Calculated properties

DFT (r2SCAN) run on YRu2Zn2C (P4/mmm, No. 123), neutral H in an interstitial position, 24-atom simulation cell finished: largest shift of a host atom = 0.070 Å
hybrid DFT (HSE06) run on MnCu2Zn6 (C2/m, No. 12), (010) surface, d_slab = 3.8 Å (remark: not the ground state) finished: density of states within about 0.2 eV of the Fermi level = 0.344 states/eV per atom, largest spin moment on one atom = 4.304 μB
r²SCAN-L run on NiCu2Al2 (R3m) finished: density of states within about 0.4 eV of the Fermi level = 0.494 states/eV per atom
PET-OMAD-S (machine-learned potential) run on ordered Ga0.8Al0.2Sb (F222, No. 22), substitutional Ge impurity at the Sb site (site 3 of 3), 1 in every 15 substituted finished: substitution energy = 0.15 eV